Formula	Space group	System	Method	Result
TiNiB (titanium nickel boride)	Cmcm, no. 63	-	PBEsol	min. optical phonon freq. at Γ (imag. as negative) 193.0 1/cm; electron-phonon mass enhancement parameter λ 0.299; mean free path of electrons at 300 K 6.411 nm
Cu4SnSiS6	Cm, no. 8	biaxial ε∥ = -3.6%, (001) plane	r2SCAN	min. optical phonon freq. at Γ (imag. as negative) 65.94 1/cm